First-principles data

Compound & System & Method & Remark & Energy referenced to the polar state [meV per 4-atom cell] \\
\hline
one monolayer of SnSiS$_{2}$ in the SnS structure type, oriented with Si,S above and Sn,S below & zigzag-polarized form, at the polar phase's lattice & DFT-PBEsol & not checked against measurements; the gap closes away from the polar form, so it's sensitive to the k-mesh & 415.95 \\
monolayer GeSe (SnS type) & at -2% strain along the zigzag axis with the other axis held, in a form that is relaxed from a start with the two planes slid opposite ways, and the metals close together between the chalcogens, on the polar form's lattice & DFT (LDA) & not checked against measurements & 84.36 \\
one monolayer of SnGeTe$_{2}$ in the SnS structure type, oriented with Ge,Te above and Sn,Te below & nonpolar reference, at the polar phase's lattice & HSE06 on r2SCAN+rVV10 geometries & not checked against measurements & 130.16 \\
monolayer SnSe (SnS type) & at +4% strain along the zigzag axis with the other axis held, in a form that is relaxed from a start with the two planes slid opposite ways, and the metals close together between the chalcogens, on the polar form's lattice & DFT (r2SCAN) & not checked against measurements & 204.18 \\
an SnS-type monolayer of SiGeSe2 (Si and Se above, Ge and Se below) & in a form with no polar shift, on its own relaxed lattice & DFT (LDA) & not checked against measurements; the gap closes, so it's sensitive to the k-mesh & 35.37 \\
SnS-structured monolayer SiGeSeTe with Si and Te uppermost and Ge and Se lowermost & nonpolar reference, at the polar phase's lattice & r2SCAN+rVV10 & not checked against measurements; the gap closes away from the polar form, so it's sensitive to the k-mesh & 223.53 \\
SnS-structured monolayer SnGeSeTe with Ge and Se uppermost and Sn and Te lowermost & nonpolar reference, at the polar phase's lattice & DFT (r2SCAN) & not checked against measurements; the gap closes away from the polar form, so it's sensitive to the k-mesh & 591.86 \\
an SnS-type monolayer of GeS & at +4% strain along the armchair axis with the other axis held, in a form that is relaxed from a start with the two planes slid opposite ways, and the metals close together between the chalcogens, on the polar form's lattice & r2SCAN+rVV10 & not checked against measurements & 80.09 \\